[optB88-vdW//rev-vdW-DF2] CH₂* → CH* + H* on the Al-terminated NiAl(100) surface (remark: not checked against measurements): reaction energy (each species adsorbed separately) = 0.02 eV
[DFT-r2SCAN] amorphous indium gallium zinc oxide with an atomic ratio of In:Ga:Zn = 5:1:6, In atom (bonded to 6 O; 3.99 Å from the defect) at an O vacancy with one H 3.3 Å away (charge -1; as H on metal; the missing O was bonded to 2 In and 2 Zn; the metals nearest to the vacant site are In at 1.6 Å, Zn at 1.8 Å, Zn at 2.0 Å, Zn at 2.3 Å and Zn at 3.6 Å) (remark: such values missed their lab check, which had only other elements; a learned potential made the glass; it may ionize in a larger cell; metals trap two of the electrons, and in HSE06 such forms are almost never as stable as charge +1): quadrupole coupling C_Q of ¹¹⁵In = 224 MHz, field-gradient asymmetry η = 0.80
[r2SCAN + transition-state theory with a kT/h prefactor] a regular Hf-O bond near the interface of HfO2 on Ge(001), 1.8 Å into the amorphous HfO2 from interface 1, the upper (001) face of Ge against HfO2, total charge 0, reaction: among the atoms of Hf-O + H2O, a step that breaks Ge-Ge, O-Hf, O-Hf, Hf-O and O-H and forms Ge-O, Hf-O, Hf-O and O-H (remark: one path at one site in one model; a more direct path may be much lower; an end point may not be fully relaxed; r2SCAN's zero-point terms may not suit the hybrids; not checked against measurements): log10 of the zero-point-corrected reverse rate per second (at 125 °C) = -16.3, log10 of the zero-point-corrected reverse rate per second (at 400 °C) = -4.1
[HSE06-D3(BJ)//r2SCAN+rVV10 with a ωB97M-V cluster correction] amorphous SiO2 with 4.1 F per nm², etch step (*O)SiF3 + ClF3(g) → *OClF2 + SiF4(g) (ClF3 breaking the last Si-O back bond; once the site has reacted with 2 HF), at the Si that starts bonded to F at 1.56, F at 1.57, F at 1.57 and O at 1.60 Å, whose 1.60 Å bond breaks, 1.45 nm² cell (remark: not checked against measurements; one patch of a glass that a learned potential made; one site of one small amorphous model; the surface is metastable, as it has a lower form): adsorption energy before reaction (negative if bound) = -0.33 eV, reaction energy (from the separated reactants to the separated products) = 0.52 eV, reaction energy (from the separated reactants to the adsorbed products, before desorption) = 0.14 eV
[DFT-r2SCAN] amorphous In-Ga-Zn oxide (In:Ga:Zn = 2:1:1), Zn atom (bonded to 5 O; 3.93 Å from the defect) at an O vacancy (charge +2; the missing O was bonded to 3 In and 1 Zn; nearest metals In at 2.2 Å, In at 2.4 Å, In at 2.4 Å, Zn at 2.9 Å and Ga at 3.5 Å) (remark: not checked against measurements; a learned potential made the glass; includes a lasting rearrangement of the glass; without the cell's charged background, about 0.2 eV higher per unit of positive charge; with the core hole its sign may differ): initial-state Zn 1s binding-energy shift (relative to its element's mean in the defect-free film) = -0.65 eV, initial-state Zn 1s binding-energy shift (relative to the same atom without the defect) = -0.03 eV
[DD-r2SCAN] wurtzite gallium nitride [P6₃mc, No. 186], defect pair of a cadmium atom occupying a gallium lattice site and a lithium interstitial defect, most favourable atomic arrangement for each defect charge (remark: not checked against measurements): lowest principal value of the elastic dipole (positive if it expands the crystal) (charge +1, Fermi level at the valence band top) = 14.8 eV, middle principal value of the elastic dipole (positive if it expands the crystal) (charge +1, Fermi level at the valence band top) = 17.6 eV, highest principal value of the elastic dipole (positive if it expands the crystal) (charge +1, Fermi level at the valence band top) = 17.9 eV
[r2SCAN ΔSCF on HSE06 geometries] HfO₂-on-silicon system with (001) substrate orientation, Si atom (bonded to 1 O at 1.74 Å and 2 Si at 2.42 to 2.43 Å; 0.0 Å from the defect's centre; 0.1 Å into the Si from the interface) at a Si dangling bond (backed by two Si and one O) (charge -1; 0.1 Å into the Si from the interface) in a stack (remark: atoms' shifts narrowly missed their lab check; one small model of the interface; the frozen core made Si's shifts 12% too large in test molecules): core-level Si 2p binding-energy shift (relative to the same atom without the defect) = -1.47 eV
[RPBE + harmonic transition-state theory on rescaled rev-vdW-DF2 geometries and vibrations] outward diffusion of H at the ferromagnetic Ni(111) surface, 14.7 H nm⁻² adsorbed layer with 7 atoms per cell, most weakly bound atom from its lowest-energy site at depth 2.15 to 4.3 Å to its lowest-energy site at depth 0 to 2.15 Å, other atoms of the layer left on the surface, tunneling excluded (remark: not checked against measurements): log10 of the rate constant in s⁻¹ (200 °C) = 7.9, log10 of the rate constant in s⁻¹ (300 °C) = 8.8, log10 of the rate constant in s⁻¹ (400 °C) = 9.4